DFT results

An O atom (bonded to 2 In and 2 Zn; 3.12 Å from the defect) at an O vacancy (charge +2; the missing O was bonded to 1 In, 1 Ga and 1 Zn; nearest metals Zn at 2.2 Å, Ga at 3.0 Å, Zn at 3.4 Å, In at 3.4 Å and Zn at 3.4 Å) in reduced-density amorphous InGaZnO4 (ρ = 5.24 g cm⁻³) was studied in LAK on r2SCAN geometries (remark: such values missed their lab check; a learned potential made the glass; the structure isn't a minimum in HSE06; includes a lasting rearrangement of the glass), where its ¹⁷O quadrupole coupling C_Q (eQV_zz/h) equals -3.24 MHz.